Calculated properties

Within r2SCAN molecular dynamics, the recoil ejection of OH from the surface of hydroxylated monoclinic HfO2(-111), with 2.3 terminal OH, 2.3 bridging OH and 2.3 H2O per nm² (8.088 eV of recoil energy imparted along the outward normal to the entire OH moiety, attached via 1 O–Hf bond with its O lying 0.56 Å beneath the topmost atom, 1.31 nm² simulation cell, 0 K, single run) (remark: the fragment may still share charge with the slab where its flight was stopped) is found to have a sphere-integrated magnetic moment on the OH fragment after 5.74 fs of 0.00 μB, a sphere-integrated magnetic moment on the OH fragment after 11.95 fs of 0.00 μB, a sphere-integrated magnetic moment on the OH fragment after 17.64 fs of 0.00 μB, a sphere-integrated magnetic moment on the OH fragment after 25 fs of 0.00 μB, a sphere-integrated magnetic moment on the OH fragment after 32.88 fs of 0.00 μB and a sphere-integrated magnetic moment on the OH fragment after 41.33 fs of 0.00 μB.